When the (C_B–S_N) defect complex in BN (F4̄3m) (charge +1, spin 1/2, about C3v symmetry, nucleus: N with 4 B at 1.53 to 1.58 Å, 4.39 Å from the atom with the most spin, mean of 3 alike) is calculated with HSE06, the isotropic ¹⁴N hyperfine coupling a is 4.23 MHz, the axial ¹⁴N hyperfine coupling b (A∥ = a + 2b) is 0.45 MHz, the net spin on the atom (in its Voronoi cell) is 0.010 electrons, the net s spin on the atom (in its PAW sphere) is 0.001 electrons and the net p spin on the atom (in its PAW sphere) is 0.004 electrons.
We ran PBEsol on HSE06 geometries on the point defect Ir_Zn in zincite (OZn) (charge +2, spin 1/2, about Cs symmetry, nucleus: Zn with 4 O at 1.94 to 2.01 Å, 3.5 Å from the atom with the most spin, mean of 2 alike) (remark: sensitive to the k-mesh; the isotropic part lacks core polarization) and found that its isotropic ⁶⁷Zn hyperfine coupling a is 25.5 MHz and its axial ⁶⁷Zn hyperfine coupling b (A∥ = a + 2b) is 1.89 MHz.
When an O atom (bonded to 4 In at 2.16 to 2.58 Å) in amorphous In-Ga-Zn oxide (In:Ga:Zn = 10:1:1) (defect-free, quenched sample 6) is calculated with r2SCAN (remark: such values missed their lab check; a learned potential made the glass), the quadrupole coupling C_Q of ¹⁷O is 3.38 MHz and the field-gradient asymmetry η is 0.42.
We ran r²SCAN on HSE06 geometries on the point defect Os_Ti in tetragonal O₃SrTi (charge -1, spin 1/2, about C4h symmetry, nucleus: Ti with 6 O at 1.90 to 1.99 Å, 3.89 Å from the atom with the most spin, mean of 4 alike) (remark: hardly checked against measurements for such a metal; some of the distortion may be the host's own; in a test radical the isotropic part was over 25% off the all-electron value) and found that its isotropic ⁴⁷Ti hyperfine coupling a is 0.90 MHz and its axial ⁴⁷Ti hyperfine coupling b (A∥ = a + 2b) is 0.45 MHz.
We ran HSE06 on the point defect As_Al in corundum (Al₂O₃) (net spin 1 μB at charge -1 and 0 μB at charge -2) (remark: such energies were too low in their lab check) and found that its vertical emission energy if radiative (electron capture at charge -1) is 0.22 eV, its vertical photoionization energy (electron release from charge -2) is 3.44 eV, its vertical emission energy if radiative (hole capture at charge -2) is 4.68 eV and its vertical photoionization energy (hole release from charge -1) is 7.89 eV.
When an O atom (bonded to 3 In and 1 Zn; 2.95 Å from the defect) at an O vacancy holding one H (charge +1; as H on metal; the missing O was bonded to 1 In and 2 Ga; nearest metals Ga at 1.6 Å, In at 2.5 Å, Ga at 2.8 Å, Ga at 2.8 Å and In at 3.2 Å) in amorphous 2:3:1 indium-gallium-zinc oxide is calculated with HSE06 on r²SCAN geometries (remark: such values missed their lab check; a learned potential made the glass; includes a lasting rearrangement of the glass), the quadrupole coupling C_Q of ¹⁷O is 2.77 MHz.
When HF₂⁻-induced Ge-H bond rupture in the GeH₂(SiH₃)-H cluster of SiGe, with NH₄⁺, in water (3 further explicit waters, etchant at 1 mol/L, its parts already together, direct path with no adduct) is calculated with r²SCAN-D4/SMD//B3LYP-D4 (remark: this method missed its lab check; the change with temperature is unreliable; ωB97M-V's barriers for Ge and SiGe are far above those from measured etch rates), the log10 of the Eyring rate per bond in s⁻¹ (80 °C, 1 mol/L of preassociated etchant) is -6.2.
We ran r2SCAN on an O vacancy in amorphous In-Al oxide (In:Al = 2:1) (Fermi level at the conduction band minimum, against ½O2) (remark: a learned potential made the glass; not checked against measurements) and found that its standard deviation over sites of the formation energy (charge +2) is 0.72 eV.
We ran rev-vdW-DF2 on the reaction Zn(C2H5)2* → Zn(C2H5)* + C2H5* on Mo(110) precovered with 5.3 I per nm² (1.12 nm² cell) and found that its Zn-C distance in the transition state (breaking bond) is 2.57 Å, its magnitude of the transition state's imaginary frequency (rigid slab) is 77 cm-1, its net Bader charge on the adsorbate in the transition state is -0.40 e and its zero-point correction to the forward barrier is -0.01 eV.
When a shorted capacitor of polar (Pca21) Hf0.5Zr0.5O2 (001) between Mo(110) electrodes (8 cation planes thick, ordered alloy, bcc Mo strained to fit the film, abrupt single-domain model, polarization counted from cubic fluorite, with W in place of the metal of the electrode's first plane at its top interface, polarized toward the top interface) is calculated with PBEsol with a finer k-mesh on r²SCAN+rVV10 geometries (remark: the same calculation in HSE06 missed its lab check), the electron barrier (interface that the polarization points away from) is 1.33 eV, the electron barrier (interface that the polarization points toward) is 1.75 eV, the hole barrier (interface that the polarization points away from) is 2.71 eV and the hole barrier (interface that the polarization points toward) is 2.30 eV.
We ran RPBE on O₂Si (P4₁2₁2) (α-cristobalite structure, in shear on (011) along [100], other stresses relaxed) (remark: not checked against measurements; in r2SCAN an instability sets in before the peak; the crystal gives way abruptly) and found that its engineering shear strain at the peak stress is 42 %.
We ran r²SCAN+rVV10//rev-vdW-DF2 on the reaction Ti(N(CH3)2)3(Cp)* → Ti(CH3NCH2)(N(CH3)2)2(Cp)* + H* on Si-terminated C54-TiSi2(111) precovered with 8.8 Cl per nm² (1.82 nm² cell) (remark: the same calculation in rev-vdW-DF2 missed its lab check on clean surfaces' barriers; the surface itself rearranges; counts from the reactant's rearranged layer; may include a further rebuilding of the surface; any barrier to entering the layer is left out; only an estimate, as no saddle converged) and found that its energy of the transition state relative to the gas-phase reactant is -0.52 eV.
We ran rev-vdW-DF2 on r²SCAN+rVV10 geometries on the reaction Si-H + CH3OH → Si-OCH3 + H2 of one molecule with one Si-H bond in hydrogenated amorphous silicon (a-Si:H) containing 10% hydrogen (H₁₂Si₁₀₈ supercell) (at the bond with the lowest transition state found) (remark: barely checked against measurements; a learned potential made the glass; probably about 0.2 eV too low, to judge by coupled cluster on molecules) and found that its activation barrier (from the molecule's lowest state beside the bond) is 1.26 eV.
When the ligand transfer F* + Hhfac → hfac* + HF, which hands hfac to a top Hf atom (originally bonded to 5 F and 1 O) on am-HfO₂ with 6.7 F per nm² of surface (1.19 nm² cell) is calculated with ωB97M-V//r²SCAN+rVV10 (remark: not checked against measurements; one patch of a glass that a learned potential made; the surface is metastable, as it has a lower form), the energy of the most strongly bound state found (relative to the separated reactants) is -1.61 eV and the reaction energy (from the most strongly bound state found to the separated products) is 1.07 eV.
When layered hexagonal (held flat) ZnO with Cd on 8.33% of the cation sites (clamped to the wurtzite phase's (0001) plane at +2% biaxial strain, one quasi-random Zn44Cd4O48 cell) is calculated with r²SCAN+rVV10 (remark: not checked against measurements), the lattice constant a is 3.322 Å and the lattice constant c is 4.718 Å.
We ran r²SCAN+rVV10 on the reaction HF(g) → HF(surface, split or whole) on germanium (100)-(2×1) with a single hydrogen on each dimer atom, after adsorbing 1.6 HF per square nanometre (1.28 nm² cell) (remark: this method missed its lab check on metals; a rebuilt layer, which a real surface needn't reach) and found that its mean reaction energy (from zero up to this coverage) is -0.55 eV and its mean reaction energy (from 0.8 per nm² up to this coverage) is -0.72 eV.